crystal & space group & case & method & remark & result \\
\hline
rutile TiO$_2$ & P4$_2$/mnm & Au replacing Ti (Au$_\text{Ti}$), net spin 0 μB at charge -1 and 1 μB at charge -2 & DD-r2SCAN & depends on the cell's size; a lower state was found; from an extrapolated curve; such barriers missed their lab check, and real ones can be far lower & E$_b$,n (classical, CC diagram, q = -1 before capture) 0.02 eV \\
RhAl & Pm-3m & Ga migration by the vacancy mechanism, on Al's site, paired with a vacancy of Al & DFT (r2SCAN) & this method missed its lab check & activation energy of diffusion at a fixed vacancy concentration 2.10 eV \\